Computed values

Q: What does r2SCAN meta-GGA give for LaYTaNbO8 (C2) (remark: doubtful: it includes the strain energy of another functional's geometry)?
A: The formation energy referenced to the C2 phases of LaYNb<sub>2</sub>O<sub>8</sub> and LaYTa<sub>2</sub>O<sub>8</sub> is 0.415 meV/atom.